Calculated properties

Formula, Case, Method, Remark, Result
As_2O≡Ga• centre near the interface of Al2O3 on Ga-terminated GaAs(001), "0.8 Å into the GaAs from interface 1, the upper cation-terminated (001) face of GaAs against Al2O3, total charge +1, reaction: Ga-H + H in a bond of the channel → bare Ga + H2", HSE06 + transition-state theory with a kT/h prefactor, one path at one site in one model; the bonds that change differ from those named; the reactants have a lower arrangement; not checked against measurements, base-10 logarithm of the zero-point-corrected forward rate in s⁻¹ at 125 °C 2.1; base-10 logarithm of the zero-point-corrected forward rate in s⁻¹ at 400 °C 6.8
"otherwise clean Si0.25Ge0.75(001)-2×1, strained to the lattice of Si (−3.0%)", "reaction H* + H* → H2(g) (recombinative desorption) at neighbouring atoms of two dimers in one row (Si-H and Si-H), 2.36 nm² cell", r2SCAN+rVV10, "not checked against measurements; a state with two lone dangling bonds may have a lower, spin-polarized form; one random arrangement of the alloy", "energy change of reaction, final state = separated products 1.76 eV; E_rxn, adsorbed final state, no desorption 1.69 eV; product desorption energy 0.06 eV"
hydroxylated α-Al2O3(0001) (15.3 bridging OH/nm²), "band of the bend of CH bonded to two C (mixed with the bend of CH bonded to two C and Hf; the 7th highest in wavenumber of 7 such; 2 modes per cell) at the reacting site after the step O-H* + Hf(MeCp)2Me(OMe) → O-Hf(MeCp)2(OMe)* + CH4, in-plane cell area of 1.4 nm²", DFT-PBEsol, "not checked against measurements; the product may have lower forms; rough, from few k-points", in-plane infrared intensity I_x + I_y per cell 92 km/mol
rock salt Ga0.75Sc0.25N with In on 16.7% of the cation sites, "stress-free, one quasi-random Ga28Sc12In8N48 cell", DFT (LDA), not checked against measurements, unit-cell parameter a 4.332 Å